crystal  symmetry  method  formation energy [eV/atom]
monoclinic Au2 Pd6 Ti1  C2/m, monoclinic  r²SCAN  -0.35